When AgBaSSe$_2$Y in Cmcm is calculated with r2SCAN+rVV10, the mean on-site force constant Φ$_{ii}$ of Ag is 70 N/m, the mean on-site force constant Φ$_{ii}$ of Ba is 62 N/m, the mean on-site force constant Φ$_{ii}$ of Y is 107 N/m, the mean on-site force constant Φ$_{ii}$ of Se is 90 N/m and the mean on-site force constant Φ$_{ii}$ of S is 108 N/m. When γ-selenium dioxide in Pmc2$_1$ is calculated with r2SCAN+rVV10, the mean on-site force constant Φ$_{ii}$ of Se is 476 N/m and the mean on-site force constant Φ$_{ii}$ of O is 242 N/m. We ran r2SCAN on Rh$_2$Se$_4$Zn in Fd-3m and found that its mean on-site force constant Φ$_{ii}$ of Zn is 80 N/m, its mean on-site force constant Φ$_{ii}$ of Rh is 253 N/m and its mean on-site force constant Φ$_{ii}$ of Se is 168 N/m. When PrAu2Si2 in I4/mmm is calculated with r2SCAN, the mean on-site force constant Φ$_{ii}$ of Pr is 98 N/m, the mean on-site force constant Φ$_{ii}$ of Au is 78 N/m and the mean on-site force constant Φ$_{ii}$ of Si is 134 N/m. When PtS2 in Fd-3m is calculated with r2SCAN, the mean on-site force constant Φ$_{ii}$ of Pt is 354 N/m and the mean on-site force constant Φ$_{ii}$ of S is 175 N/m. When LuMoO4 in C2/c is calculated with r2SCAN+U, the mean on-site force constant Φ$_{ii}$ of Lu is 215 N/m, the mean on-site force constant Φ$_{ii}$ of Mo is 550 N/m and the mean on-site force constant Φ$_{ii}$ of O is 224 N/m. We ran r2SCAN on AgCsF$_3$ in I4/mcm and found that its mean on-site force constant Φ$_{ii}$ of Cs is 38 N/m, its mean on-site force constant Φ$_{ii}$ of Ag is 218 N/m and its mean on-site force constant Φ$_{ii}$ of F is 66 N/m. When AsBi$_2$S$_2$ in C2/m is calculated with r2SCAN+rVV10, the mean on-site force constant Φ$_{ii}$ of Bi is 106 N/m, the mean on-site force constant Φ$_{ii}$ of As is 135 N/m and the mean on-site force constant Φ$_{ii}$ of S is 88 N/m.